Simulation summary

r2SCAN predicts that a Sb_N center in 2H-AlN (M_tot = 3 μ_B at q = +3, M_tot = 2 μ_B at q = +2) (remark: the spin is unsure; such values missed their lab check) has an emission FWHM at 0 K for electron capture in charge state +3 of 0.49 eV.
HSE06 predicts that the Al_Si-C_i associate in diamond cubic Si (Fd-3m) (N↑ − N↓ equivalent to 1 μB at q = 0 and 0 μB at q = -1, higher-lying local minimum at q = -1) (remark: such values missed their lab check) has a PL band width W(0 K) for hole capture by the -1 state of 0.13 eV.
HISS predicts that Au on Mg's site in MgO (Fm-3m) (net spin 0 μB at charge +3 and 1 μB at charge +2) (remark: such values missed their lab check) has an emission FWHM at 0 K for electron capture in charge state +3 of 0.86 eV.
HSE06 gives the C_O-H_i associate in beta-Ga2O3 (at the O site with 3 Ga neighbors (average distance 1.91 Å), spin moment 0 μB in the +3 charge state and 1 μB in the +2 charge state, with the +3 charge state in a metastable structure) (remark: it has rearranged away from the named sites; one charge is never the lowest (negative U); such values missed their lab check) an emission FWHM at 0 K for electron capture in charge state +3 of 0.55 eV.
HISS predicts that an Al_C center in 4H-SiC (at a hexagonal (h) C lattice site, total spin moment 2 μB in the +1 charge state and 1 μB in the 0 charge state) (remark: the same atoms are lower as another defect; the spin is unsure; such values missed their lab check) has a PL band width W(0 K) for hole capture by the 0 state of 0.41 eV.
DD-r²SCAN predicts that Lu on Hf's site next to a vacancy of O in monoclinic HfO2 (P21/c) (on the O site with 3 Hf neighbours at a mean 2.08 Å, net spin 0 μB at charge +1 and 1 μB at charge 0, in a metastable form at charge 0) (remark: such values missed their lab check) has an emission FWHM at 0 K for electron capture in charge state +1 of 0.52 eV.
HSE06 gives the B_C-V_C associate in C (Fd-3m) (M_tot = 2 μ_B at q = -1, M_tot = 1 μ_B at q = -2) (remark: the pair isn't bound at some charges; such values missed their lab check) an emission FWHM at 0 K for electron capture in charge state -1 of 0.22 eV and a PL band width W(0 K) for hole capture by the -2 state of 0.27 eV.
DD-r²SCAN gives the H_i-O_i associate in bixbyite In2O3 (M_tot = 1 μ_B at q = 0, M_tot = 0 μ_B at q = -1) (remark: one charge is never the lowest (negative U); the host also self-traps holes; such values missed their lab check) a PL band width W(0 K) for hole capture by the -1 state of 0.42 eV.
HISS predicts that La on Zr's site in HfZrO4 (Pc) (net spin 3 μB at charge +2 and 2 μB at charge +1) (remark: the same atoms are lower as another defect; the spin is unsure; such values missed their lab check) has an emission FWHM at 0 K for electron capture in charge state +2 of 0.56 eV.
r2SCAN gives a substitutional vanadium impurity at the La site in hexagonal La2O3 (P-3m1) (M_tot = 1 μ_B at q = +1, M_tot = 2 μ_B at q = 0) (remark: the host also self-traps holes; such values missed their lab check) a PL band width W(0 K) for hole capture by the 0 state of 0.52 eV.
DD-r²SCAN gives a Sc_Si center in sinoite (Si2N2O) (M_tot = 2 μ_B at q = +1, M_tot = 1 μ_B at q = 0) (remark: such values missed their lab check) an emission FWHM at 0 K for electron capture in charge state +1 of 0.70 eV.
DD-r²SCAN gives the N_O-Sn_In associate in InGaZnO4 (P2/m) (ordered-cation model, In site coordinated by 6 O at 2.19 Å on average and O site by 3 In and 1 Zn at 2.12 Å on average, total magnetization 2 μB (q = +2) and 1 μB (q = +1), q = +1 in a metastable geometry) (remark: one charge is never the lowest (negative U); the pair isn't bound at some charges; such values missed their lab check) an emission FWHM at 0 K for electron capture in charge state +2 of 0.48 eV.
DD-r²SCAN predicts that a Cl_O center in sapphire (Al2O3) (M_tot = 1 μ_B at q = 0, M_tot = 0 μ_B at q = -1) (remark: one charge is never the lowest (negative U); such values missed their lab check) has a PL band width W(0 K) for hole capture by the -1 state of 0.86 eV.
HISS predicts that Zn on Ga's site next to a vacancy of As in zinc-blende GaAs (F-43m) (net spin 0 μB at charge 0 and 1 μB at charge -1, in a metastable form at charge 0) (remark: one charge is never the lowest (negative U); such values missed their lab check) has a PL band width W(0 K) for hole capture by the -1 state of 0.15 eV.
DD-r²SCAN gives the Be_Ga-Zn_Ga associate in hexagonal GaN (M_tot = 1 μ_B at q = -1, M_tot = 0 μ_B at q = -2) (remark: the pair isn't bound at some charges; such values missed their lab check) an emission FWHM at 0 K for electron capture in charge state -1 of 0.47 eV and a PL band width W(0 K) for hole capture by the -2 state of 0.32 eV.
r2SCAN predicts that a C_i center in monoclinic ZrO2 (N↑ − N↓ equivalent to 0 μB at q = 0 and 1 μB at q = -1, higher-lying local minimum at q = 0) (remark: one charge is never the lowest (negative U); the host also self-traps holes; such values missed their lab check) has a PL band width W(0 K) for hole capture by the -1 state of 0.57 eV.
DD-r²SCAN predicts that a V_Ga center in zinc-blende GaP (M_tot = 1 μ_B at q = -2, M_tot = 0 μ_B at q = -3) (remark: such values missed their lab check) has an emission FWHM at 0 K for electron capture in charge state -2 of 0.19 eV and a PL band width W(0 K) for hole capture by the -3 state of 0.13 eV.
HSE06 gives a Tc_Ti center in rutile TiO2 (M_tot = 2 μ_B at q = +1, M_tot = 3 μ_B at q = 0) (remark: depends on the cell's size; the host also self-traps holes; such values missed their lab check) a PL band width W(0 K) for hole capture by the 0 state of 0.43 eV.
DD-r²SCAN predicts that the Mg_Si-Si_N associate in beta-Si3N4 (at the N site with 3 Si neighbors (average distance 1.73 Å), spin moment 1 μB in the +2 charge state and 0 μB in the +1 charge state, with the +2 charge state in a metastable structure) (remark: such values missed their lab check) has an emission FWHM at 0 K for electron capture in charge state +2 of 0.70 eV and a PL band width W(0 K) for hole capture by the +1 state of 0.61 eV.